Computed values

Compound	Case	Functional	Remark	Vacuum level at the polarization's positive face minus that at its negative face [eV]
wurtzite GaN (0001) slab model (space group P63mc, 7 cation layers, no substrate)	3 H⁺ on the negative surface balanced by as many OH⁻ on the positive surface, adsorbed in a 35 Å² (2×2) cell	r2SCAN+rVV10	not checked against measurements; sensitive to the arrangement of H	0.96
a free-standing (111) film of 5 cation layers cut from polar orthorhombic (Pca21) HfO2	polar axis c, 1×2 cell, with 3 × (OH⁻ added on the positive face and H⁺ added on the negative face) per 90 Å² cell	LDA on r2SCAN+rVV10 geometries	not checked against measurements; sensitive to the arrangement of H	0.90
a free-standing (0001) film of 6 cation layers cut from wurtzite (P63mc) AlN	2×2 cell, with 1 × (F⁻ added on the positive face and H⁺ added on the negative face) per 33 Å² cell, faces named by its polarization as cut	HSE06 on r2SCAN+rVV10 geometries	not checked against measurements; the film left that phase as it relaxed, and what it became depends on the search; sensitive to the arrangement of H	3.92
Pca2_1 ZrO2 (011) slab in vacuum (4 cation layers)	P ∥ c, 3 H2O(ads) per face and 1 H⁺ transferred (+ face → − face) per 38 Å² cell	LDA on r2SCAN+rVV10 geometries	not checked against measurements; some molecules are loosely bound and turn easily; sensitive to the arrangement of H	-0.79